{"formula": "Si(110) with H termination away from the reaction site", "case": "reaction H2Se(g) → SeH* + H* (dissociative adsorption) at two bonded surface atoms (bare Si and bare Si), surface supercell of 1.25 nm²", "xc": "transition-state theory on RPBE//r²SCAN+rVV10", "remark": "r2SCAN+rVV10 missed its lab check on barriers", "log10 of the gas-surface reaction rate in s⁻¹ per free site at a reactant gas pressure of 1 Torr and 1000 °C": 2.6}
{"formula": "α-cristobalite SiO2(101) with 4.9 single Si-OH groups per nm²", "case": "reaction O-MoOCl3* + H2O → O-MoOCl2(OH)* + HCl (co-reactant's ligand exchange; following O-H* + MoOCl4 → O-MoOCl3* + HCl; the grafted Mo is bonded to one O of the surface), surface supercell of 1.63 nm²", "xc": "transition-state theory on ωB97M-V//r²SCAN+rVV10 with a CCSD(T) cluster correction", "remark": "r2SCAN+rVV10 missed its lab check on barriers; the products lie above the transition state", "log10 of the gas-surface reaction rate in s⁻¹ per free site at a reactant gas pressure of 1 Torr and 100 °C": 2.8, "log10 of the gas-surface reaction rate in s⁻¹ per free site at a reactant gas pressure of 1 Torr and 200 °C": 2.4, "log10 of the gas-surface reaction rate in s⁻¹ per free site at a reactant gas pressure of 1 Torr and 300 °C": 2.2, "log10 of the gas-surface reaction rate in s⁻¹ per free site at a reactant gas pressure of 1 Torr and 400 °C": 2.0, "log10[k(100 °C)/s⁻¹], starting from the adsorbed state": 2.8, "log10[k(200 °C)/s⁻¹], starting from the adsorbed state": 4.8}
{"formula": "(100) surface of Si0.5Ge0.5 in the 2×1 reconstruction with one F at each end of every dimer", "case": "etch step (*Ge)(*Si)SiF2 + HF(g) → (*Ge)SiF3 + *SiH (HF breaking the Si-Si back bond; once the site has reacted with 1 F2), at the Si that starts bonded to F at 1.59, F at 1.59, Si at 2.34 and Ge at 2.38 Å, whose 2.34 Å bond breaks, 1.22 nm² cell", "xc": "transition-state theory on rev-vdW-DF2//r²SCAN+rVV10", "remark": "r2SCAN+rVV10 missed its lab check on barriers; one random arrangement of the alloy", "log₁₀[r(1 Torr, 25 °C)/s⁻¹] for reaction from the gas phase (r per free site)": -13.5, "log₁₀[r(1 Torr, 250 °C)/s⁻¹] for reaction from the gas phase (r per free site)": -6.8, "log₁₀[r(1 Torr, 600 °C)/s⁻¹] for reaction from the gas phase (r per free site)": -3.1, "log base 10 of the per-second reaction rate constant of the adsorbed species at 25 °C": -10.1, "log base 10 of the per-second reaction rate constant of the adsorbed species at 250 °C": -0.6, "log base 10 of the per-second reaction rate constant of the adsorbed species at 600 °C": 4.5}